First-principles data

Zn2SSe (R3m), (11-20) surface, 3.9 Å film by HSE06@PBE → E$_{vac}$ − E$_{CBM}$ 2.98 eV
Ta$_2$MgO$_6$ (P4$_2$/mnm), (001) surface plane, 18.4 Å film by SCAN → E$_{vac}$ − E$_{CBM}$ 4.75 eV
cotunnite (PbCl2) (Pnma), (100) surface, 15.1 Å film by HSE06@PBE → E$_{vac}$ − E$_{CBM}$ 2.61 eV
orthorhombic Bi$_2$Se$_3$, (001) surface plane, 11.4 Å film by HSE06@PBE → E$_{vac}$ − E$_{CBM}$ 4.08 eV
phenacite-type Ge$_3$N$_4$, (0001) surface plane, 4.6 Å film by DFT-PBE → E$_{vac}$ − E$_{CBM}$ 5.82 eV
GaAl$_2$P$_2$As (P3m1), (11$\bar{2}$0) surface plane, 7.8 Å film by DFT-PBEsol → E$_{vac}$ − E$_{CBM}$ 4.35 eV
ZrSnS4 (P2/m), sheet, 1 layer by r2SCAN+rVV10 → E$_{vac}$ − E$_{CBM}$ 6.28 eV
CdHgSeTe (R3m), (11-20) surface, 4.5 Å film by DFT-PBEsol → E$_{vac}$ − E$_{CBM}$ 3.86 eV
In6Se5S (Cm), sheet, 2 layers by DFT-r2SCAN (remark: doubtful) → E$_{vac}$ − E$_{CBM}$ 4.46 eV
chalcopyrite SnMgP$_2$, (110) surface plane, 6.3 Å film by DFT-PBEsol → E$_{vac}$ − E$_{CBM}$ 4.59 eV
InS (C2/m), 2D slab, 2 layers by r2SCAN+D4 → E$_{vac}$ − E$_{CBM}$ 3.68 eV
Bi2O2ClBr (P21/m), sheet, 1 layer by PBE+D3(BJ) → E$_{vac}$ − E$_{CBM}$ 4.71 eV
SnPdTh (F$\bar{4}$3m), (110) surface plane, 9.5 Å film by DFT-HSE06 → E$_{vac}$ − E$_{CBM}$ 3.20 eV
Al$_2$GaSb$_3$ (Imm2), (010) surface plane, 6.6 Å film by HSE06@PBE → E$_{vac}$ − E$_{CBM}$ 4.42 eV
HfO$_2$, film, in (100) orientation,, about 7 Å thick by DFT-PBEsol → E$_{vac}$ − E$_{CBM}$ 2.03 eV
CaKCO$_3$F (P$\bar{6}$m2), (11$\bar{2}$0) surface plane, 10.3 Å film by DFT-PBE → E$_{vac}$ − E$_{CBM}$ 1.74 eV
WMoS4, sheet by DFT-r2SCAN → E$_{vac}$ − E$_{CBM}$ 4.20 eV
rutile GeO2 (P42/mnm), (110) surface, 15.6 Å film by DFT-r2SCAN → E$_{vac}$ − E$_{CBM}$ 5.95 eV
In$_2$NP, film, in (100) orientation,, about 8 Å thick (on the ordered crystal's own axes), with As for the outermost P by HSEsol → E$_{vac}$ − E$_{CBM}$ 4.18 eV
BiSbSe$_3$ (R3m), 2D slab, 1 layer by DFT (LDA) → E$_{vac}$ − E$_{CBM}$ 5.08 eV
AlInPSb (R3m), (11$\bar{2}$0) surface plane, 8.6 Å film by PW91 → E$_{vac}$ − E$_{CBM}$ 3.81 eV
ordered InP$_{0.5}$Sb$_{0.5}$ (P3m1), (11$\bar{2}$0) surface plane, 8.9 Å film by revPBE+D3(BJ) → E$_{vac}$ − E$_{CBM}$ 3.61 eV
Sb$_2$Te$_3$ (R$\bar{3}$m), 2D slab, 3 layers by PBE+D3(BJ) → E$_{vac}$ − E$_{CBM}$ 4.28 eV
ordered Ga$_{0.5}$Al$_{0.5}$N (R3m), (11$\bar{2}$0) surface plane, 9.4 Å film by DFT-PBEsol → E$_{vac}$ − E$_{CBM}$ 3.70 eV